Calculated properties

At the HISS level, Heusler TiCu2Al (under biaxial strain of +2% in the (110) plane) shows a lowest optical phonon at the zone centre (negative if imaginary) of 132.8 cm⁻¹.